First-principles data

| compound | space group | system | functional | remark | result |
|---|---|---|---|---|---|
| gaseous SiHFI | - | name: fluoroiodosilyl radical | ωB97M-V//ωB97X-D3(BJ) | not checked against measurements | IE_v 8.65 eV; vertical electron affinity (VEA) 1.59 eV; adiabatic electron affinity (AEA) 2.48 eV; anion VDE 3.03 eV |
| Si(100)-(2×1):H with one H on each dimer atom | - | etch step (*Si)SiCl3 → *SiCl + SiCl2(g) (SiCl2 leaving; once the site has reacted with 2 HCl), lateral cell area of 1.18 nm² | RPBE//r²SCAN+rVV10 | r2SCAN+rVV10 missed its lab check on barriers | activation energy 1.49 eV; transition-state energy relative to the adsorbed products 0.60 eV; largest cumulative energy rise from any state to a later one on the reaction and desorption pathway 1.49 eV |
| uncovered monoclinic HfO2 (001) | - | etch step *OH + *OH → *O + H2O(g) (H2O forming from OH and a neighbouring OH; once the site has reacted with 2 HBr), lateral cell area of 1.06 nm² | transition-state theory on ωB97M-V//r²SCAN+rVV10 | not checked against measurements; the initial surface may have a lower form; the products lie above the transition state; the surface is metastable, as it has a lower form | log10 of the rate constant of the barrier-crossing step at 25 °C, with k in s⁻¹ -11.4; log10 of the rate constant of the barrier-crossing step at 250 °C, with k in s⁻¹ -0.9; log10 of the rate constant of the barrier-crossing step at 600 °C, with k in s⁻¹ 4.6 |
| first transition state in the aqueous cleavage of the Sn-O bond of Sn(OH)3-OGa(OH)2(H2O) (a cluster model of an oxide of In, Ga, Zn or Sn, such as IGZO or ITO) by oxalic acid | - | 3 further explicit waters, etchant at 1 mol/L, a path on which the metal first binds the new group; at this point: Sn-O forms | ωB97M-V/SMD//B3LYP-D4 | - | bond order (Wiberg) of the Sn–O linkage to the departing fragment 0.46; intrinsic atomic orbital (IAO) charge on the Sn center 2.00 e; IAO atomic charge on the departing O atom -0.83 e; Sn-O WBO (bond being formed) 0.04 |
| corundum (aluminium oxide) | - | complex of a hydrogen interstitial and a missing oxygen atom, charge 0, spin 1/2, about C1 symmetry, nucleus: Al with 5 O at 1.87 to 2.02 Å, with the most spin | r²SCAN on HSE06 geometries | this charge is never the stable one | e²qQ/h of ²⁷Al -5.65 MHz; N↑ − N↓ in the atom's Voronoi cell 0.275 electrons |
| InGaZnO4 in the amorphous phase | - | Ga atom (neighbours O at 1.82, 1.84, 1.85 and 1.90 Å; nearest metal Ga at 3.01 Å; 3.55 Å from the defect) at interstitial H (charge +1; as a hydroxyl; nearest metals Ga at 2.4 Å, In at 2.6 Å, Ga at 2.8 Å, Ga at 2.9 Å and Zn at 3.0 Å) | r²SCAN | such values missed their lab check; a learned potential made the glass; includes a lasting rearrangement of the glass | quadrupole interaction constant C_Q of the ⁷¹Ga nucleus 25.2 MHz; ηQ 0.31 |
| atomic fluorine adsorbed on tetragonal MoSi2(112) with Si termination | - | - | detailed balance with unit sticking on RPBE//rev-vdW-DF2 | the same calculation in rev-vdW-DF2 missed its lab check on binding energies | log10 k_des(200 °C) in s⁻¹ -40.5; log10 k_des(300 °C) in s⁻¹ -30.9; log10 k_des(400 °C) in s⁻¹ -24.1 |
| the gas-phase dissociative electron attachment e⁻ + InCl(AsH3) → In(AsH3) + Cl⁻ | - | - | PBE0-D3(BJ)//ωB97X-D3(BJ) | not checked against measurements | thermochemical threshold at 0 K 0.92 eV |
| an In vacancy with added H near the interface of amorphous HfO2 on amorphous In3GaZn2O8 | - | 3.2 Å into the amorphous In3GaZn2O8 from interface 1 | HISS | one site in one model; includes a wider rearrangement of the stack; a broken-symmetry spin state; not checked against measurements | binding energy of H relative to a free H atom (positive if bound), charge state +2 before and after binding 5.18 eV; E_bind of H (isolated-atom reference, positive = stable against loss of the atom), EF at the amorphous In3GaZn2O8 VBM 5.18 eV |
| aluminium nitride | #186 | recoil event initiated on the nitrogen sublattice, wurtzite, PKA bonded to 4 Al, 192-atom supercell at 0 K, recoil direction [-1 0.57 0.43 0.55], 33° from the direction to a bonded neighbor, impact parameter 1.0 Å with the Al atom 1.6 Å ahead, single trajectory at a PKA energy of 20.6 eV | PBEsol on r²SCAN geometries | not checked against measurements | trajectory's peak potential energy above that of the defect-free crystal 16.20 eV |
| a free-standing (100) film of 2 cation layers cut from polar orthorhombic (Pca21) Hf0.5Zr0.5O2 | - | polar axis c, Hf and Zr in alternate planes, with 2 × (O replaced by 2 F) on each face per 26 Å² cell | one-shot HSE06 on r²SCAN+rVV10 orbitals and geometries | not checked against measurements; rough, as the bare film leaves this phase | total-energy change per oxygen atom of the bare film replaced by 2 F, with uptake of HF and release of H2O (exothermic if negative) -1.863 eV |
| gas-phase dissociative ionization e⁻ + Mg(OH)(OMe) → Mg(OMe) + OH⁺ + 2 e⁻ | - | - | r²SCAN-D4//ωB97X-D3(BJ) | not checked against measurements | thermochemical threshold at 0 K 17.43 eV |
| CH2CNCH2 adsorbed on Si-terminated IrSi(011) (axes b < a < c) | - | - | rev-vdW-DF2 | this method missed its lab check | reaction energy to form it from the gases CH4, NH3 and H2 3.62 eV |
| Al2SiO5 glass | - | reaction Si-O + NH3 → Si-NH2 + H-O of one molecule with one Si-O bond, one representative bond, r = 1.61 Å, attacked atom Si (neighbors O ×4), leaving atom O (neighbors Si ×1, Al ×1, bond angle 150°) | r²SCAN+rVV10 | barely checked against measurements; a learned potential made the glass; other bonds change too; probably about 0.2 eV too low, to judge by coupled cluster on molecules; the search is unsure in glasses with a metal; the highest of 2 saddles; includes the molecule's move from another atom, where it may react more easily; the attacked bond doesn't fully break; a higher saddle may lie on the way | activation energy relative to the molecule's lowest-energy state next to the bond 1.05 eV |
| gas-phase dissociative ionization e⁻ + Ru(CO)(PMe3) → Ru(PMe3) + CO⁺ + 2 e⁻ | - | - | ωB97M-V//ωB97X-D3(BJ) | not checked against measurements; far from the other functionals; a ground state's spin is unsure | thermochemical threshold at 0 K 16.07 eV |
| gas-phase reaction Ru(dmbd)(CO)2 + Si(NH2)(OSiH3)3 → RuH(NHSi(OSiH3)3)(dmbd)(CO)2 | - | second reactant: a molecular model of an amino group on oxide; surface modeled: silicon oxynitride; dmbd: 2,3-dimethylbutadiene | transition-state theory with Eckart tunneling on r²SCAN-D4//ωB97X-D3(BJ) | not checked against measurements | log10 k at 100 °C (high-pressure limit, k in cm³ molecule⁻¹ s⁻¹) -25.9; log10 k at 200 °C (high-pressure limit, k in cm³ molecule⁻¹ s⁻¹) -24.3; log10 k at 300 °C (high-pressure limit, k in cm³ molecule⁻¹ s⁻¹) -23.2; log10 k at 400 °C (high-pressure limit, k in cm³ molecule⁻¹ s⁻¹) -22.3 |
| gaseous aniline⁺ | - | doublet, cation of: aniline | ωB97X-D3(BJ) | - | Hirshfeld charge of the NH2 group 0.35 e; Hirshfeld charge q of the C atom without C–H bonds 0.12 e; least positive Hirshfeld partial charge among the CH groups 0.09 e; most positive Hirshfeld fragment charge of any CH unit 0.15 e; spin population (Hirshfeld) of the NH2 moiety 0.30; Hirshfeld spin population ρs of the C center without bonds to H 0.12 |
| Pca21-phase HfO2 in which Ce fills adjacent cation planes normal to a in turn, on 12.5% of the cation sites | - | stress-free conditions, Hf28Ce4O64 computational cell, concerted polarization reversal of the whole cell via the tetragonal state | r²SCAN | not checked against measurements; the tetragonal structure is no minimum here, so the path may pass by others | energy barrier for polarization reversal 63.0 meV per formula unit; relative energy of the reversed state (initial state = 0, dopants not redistributed) -0.1 meV per formula unit; ½ΔP on switching, c-axis component 48.7 μC/cm2 |
| amorphous In-Ga-Zn-O (In:Ga:Zn = 2:1:3) | - | H on metal at interstitial H (charge -1) | LAK on r²SCAN geometries | such values missed their lab check, which had only other elements; a learned potential made the glass; some sites aren't minima in HSE06; some sites include a lasting rearrangement of the glass; most sites probably have a lower form | magnitude of the ²H NQCC C_Q, 8-site average 0.067 MHz; min abs(C_Q) for ²H over 8 sites 0.045 MHz; ²H nuclear quadrupole coupling constant C_Q (absolute value, maximum over 8 sites) 0.095 MHz; 1σ dispersion in the magnitude of C_Q (e²qQ/h) for ²H over 8 sites 0.017 MHz |
| the gas-phase reaction W(NtBu)2(NMe2)2 + H2O → W(NtBu)2(NMe2)(OH) + HNMe2 | - | - | ωB97M(2)//PBE0-D3(BJ) | not checked against measurements; the barrier from the reactants' complex may be much higher | one-step barrier height in enthalpy at 298 K with respect to the free reactants 21.8 kJ/mol |
| the aqueous equilibrium [Ti(C2H3O2)(OH)3(H2O)] + H2O ⇌ [TiO(C2H3O2)(OH)2(H2O)2]⁻ + H⁺ | - | ligand, in any protonation state: acetate | ωB97M-V/SMD//B3LYP-D4 with no outer waters and a literature proton hydration energy | this method missed its lab check; the method's mean absolute error on like measurements is 4.1 log units | acid dissociation constant (pKa) at 25 °C 8.1; standard Gibbs energy of reaction (ΔrG°) at 25 °C 46.1 kJ/mol |
| the transition state in the aqueous cleavage of the W-O bond of WO2(OH)-OWO2OH (a cluster model of WO3) by OH⁻ | - | 1 further explicit water, etchant at 1 mol/L, hydrolysis; at this point: W-O breaks | B3LYP-D4/C-PCM | - | W–O distance to the leaving group 2.938 angstrom; absolute value of the imaginary frequency 81 cm^-1 |
| bare Ru(0001) | - | Hf atom (in C6H18HfN3; bonded to 3 N, and to 3 Ru of the surface) of the adsorbed product of the step Hf(NMe2)4 → Hf(NMe2)3* + NMe2*, coverage 0.99 per nm² | PBEsol ΔSCF on r²SCAN+rVV10 geometries | its lab check passed, but had no case like this; its calibration, in a metal, may not carry over; the product may have lower forms; less sure for a transition metal in a compound | Hf 4f7/2 core-level binding energy (CLBE, Fermi-level reference, aligned to one measured peak) 14.70 eV |
| non-crystalline Si3N4 with 4.3 surface NH2 and 4.3 surface NH per square nanometer | - | reaction FC6H4NH2 → C6H5FN* + H* (by N-H scission, opening one of the surface's Si-N bonds), lateral cell area: 1.16 nm² | rev-vdW-DF2//r²SCAN+rVV10 | r2SCAN+rVV10 missed its lab check on barriers; a lower path may exist; its edge-sharing tetrahedra may be unusually reactive; one patch of a glass that a learned potential made; the slab has a lower form | saddle-point energy relative to the isolated reactants 0.69 eV |